HfO2 + 6.25 at.% Nd (cation basis), orthorhombic Pbca, antipolar, with 1.56% of O sites empty to balance the dopant charge, film constrained in plane to the (111) net of the polar phase, biaxially strained by 0%, own lowest-energy orientation, alloy modeled by one Hf30Nd2O63 SQS; r2SCAN+rVV10; Q_Bader(Nd), mean: 2.20 e; Q_Bader(Hf), mean: 2.73 e; Q_Bader(O), mean: -1.37 e